First-principles data

optB88-vdW gives NiSe (P4/nmm, tetragonal) (remark: doubtful: it includes the strain energy of another functional's geometry) an E_form of -0.08 eV/atom. Experimentally, NiSe (phase not stated) has a formation enthalpy of -14.1 kcal/mol, or -0.306 eV/atom (298 K).
LDA gives CoCu (P2/m, monoclinic) a net magnetization of 0.73 Bohr magnetons per atom.
r²SCAN+D3(BJ) gives Li3SiC2 (Imm2) a calculated band gap of 1.29 eV.
PBEsol gives Mn₂FePd₃ (Cmmm, orthorhombic) a density of states N(E) averaged over approximately EF ± 0.2 eV of 0.921 states/eV per atom, a spin polarisation of the electronic states near the Fermi level of -63.97 % and a maximum spin magnetic moment on a single atom of 3.673 μB.